Calculated properties

| crystal | system | theory | remark | result |
|---|---|---|---|---|
| the 180° domain wall on (100) in tetragonal PbTi0.583Zr0.417O3 | one random arrangement of 180 sites | PBEsol on r2SCAN+rVV10 geometries | not checked against measurements | wall energy 132 mJ/m² |
| clean Si(001)-(2×1) apart from the reaction site | reaction H* + H* → H2(g) (recombinative desorption) at the two atoms of one dimer (Si-H and Ge-H), surface supercell of 2.36 nm² | r2SCAN+rVV10 | this method missed its lab check on barriers; a higher saddle may lie on the way; other bonds change too; the surface rearranged as it relaxed | activation barrier 2.04 eV; reverse barrier (from the adsorbed products) 0.45 eV |
| reaction Co(CH3CH(CH2)CH3)(tmeda)Cl* + H* → Co(tmeda)Cl* + CH3CH(CH3)CH3* on Al/Co-terminated CoAl(110) | tmeda: tetramethylethylenediamine | harmonic transition-state theory on r2SCAN+rVV10//rev-vdW-DF2 | the same calculation in rev-vdW-DF2 missed its lab check on barriers; the energy of spin polarization is rev-vdW-DF2's; may be too high, as its change with spin is borrowed; the barrier may be far too high, as the path may not begin at the reactant's lowest pose; the path may not begin at the reactant's pose; the slab's lower magnetic state isn't used; further bonds break past the saddle | log10 of the backward rate constant in s⁻¹ (300 °C, per site at unit coverages) -1.5 |
| P solute at the (20-21)[1-210] symmetrical tilt grain boundary in hcp Ru | substitutional at the most compressed Ru site, one solute per 0.72 nm² | DFT-r2SCAN | this method missed its lab check | segregation energy from a substitutional site in bulk Ru (negative if bound) -0.27 eV |